When C₆CoCs₂N₆Na (Fm3̄m) (+1.2% isotropic strain within the (001) plane) is calculated with r2SCAN meta-GGA, the strain energy is 0.817 meV/atom and the average in-plane stress (σxx + σyy)/2 (tensile > 0) is 0.714 GPa.
When TaAs2 (C2/m) (+3% uniaxial strain along [010], other dimensions held) is calculated with DFT (PBEsol), the strain energy is 11.06 meV/atom and the axial stress under uniaxial loading (tensile positive) is 6.493 GPa.
We ran PET-OMat-S (machine-learned potential) on Hf₃PtSb₂Zr₃ (P6̄2m) (+2% isotropic strain within the (0001) plane) and found that its strain energy is 7.009 meV/atom and its average in-plane stress (σxx + σyy)/2 (tensile > 0) is 3.034 GPa.
We ran SevenNet-0 (machine-learned potential) on CaOF (C2/m) (+3.6% biaxial strain in the (001) plane, other dimensions held) and found that its strain energy is 16.36 meV/atom and its average in-plane stress (σxx + σyy)/2 (tensile > 0) is 5.012 GPa.
When polar orthorhombic hafnium oxide (Pca2₁) (-2.25% uniaxial deformation along [001]) is calculated with DFT (PBEsol), the strain energy is 5.731 meV/atom, the axial stress under uniaxial loading (tensile positive) is -7.263 GPa and the direction-averaged hole mass mh (harmonic mean) is 1.904 m₀.
We ran r2SCAN+D3(BJ) on SiSe₂ (silicon diselenide) (P3̄m1) (-2% uniaxial deformation along [112̄0]) and found that its strain energy is 4.680 meV/atom and its axial stress under uniaxial loading (tensile positive) is -3.541 GPa.
When Cr₃N₄Nb₄W (Amm2) (+1% axial strain along [100] at fixed cross-section) is calculated with MACE-MPA-0 (machine-learned potential), the strain energy is 1.621 meV/atom and the axial stress under uniaxial loading (tensile positive) is 4.425 GPa.
We ran EAM (force field) on CuFe₂MoPt₄ (P4/mmm) (+1.5% isotropic strain within the (001) plane) and found that its strain energy is 1.951 meV/atom and its average in-plane stress (σxx + σyy)/2 (tensile > 0) is 1.397 GPa.
When ordered Pb₃Cd₂Se₂Te₀.₅S₂.₅ (Pm) (-4.5% axial strain along [100] at fixed cross-section) is calculated with SevenNet-0 (machine-learned potential), the strain energy is 10.11 meV/atom and the axial stress under uniaxial loading (tensile positive) is -2.656 GPa.
We ran PET-OMat-S (machine-learned potential) on In3Al3P4As2 (P3m1) (+3% biaxial strain in the (0001) plane) and found that its strain energy is 18.14 meV/atom and its average in-plane stress (σxx + σyy)/2 (tensile > 0) is 3.780 GPa.
We ran SevenNet-0 (machine-learned potential) on CdPb₄S₄Se (R3m) (+1.5% uniaxial deformation along [112̄0]) and found that its strain energy is 0.700 meV/atom and its axial stress under uniaxial loading (tensile positive) is 0.570 GPa.
We ran r2SCAN meta-GGA on Ta8Co (I4/mmm) (-3% biaxial strain in the (001) plane, other dimensions held) (remark: doubtful) and found that its strain energy is 48.31 meV/atom.
When Fe7Al (I4/mmm) (+2.4% biaxial strain in the (001) plane) is calculated with DFT (PBEsol), the strain energy is 7.103 meV/atom and the average in-plane stress (σxx + σyy)/2 (tensile > 0) is 3.784 GPa.
When Cd₂K₂PbTe₄ (C2/m) (+1% uniaxial deformation along [100]) is calculated with r2SCAN meta-GGA, the strain energy is 0.348 meV/atom and the axial stress under uniaxial loading (tensile positive) is 0.380 GPa.
When GaIn₅Sb₆ (C222) (+3% isotropic strain within the (010) plane) is calculated with rMS-RPBEl, the strain energy is 11.02 meV/atom and the average in-plane stress (σxx + σyy)/2 (tensile > 0) is 1.698 GPa.
We ran MACE-MPA-0 (machine-learned potential) on NaCl-type gallium telluride (+0.75% uniaxial deformation along [001]) and found that its strain energy is 0.324 meV/atom and its axial stress under uniaxial loading (tensile positive) is 0.524 GPa.